{"compound": "cubic AlAs (aluminum arsenide)", "space_group": "F4̄3m", "system": "in shear on (001) along [110], other stresses relaxed", "method": "r2SCAN", "remark": "this method missed its lab check", "ideal shear strength (first maximum of the true stress) [GPa]": 13.3, "theoretical strength as a fraction of the shear modulus (τth/μ)": 0.228}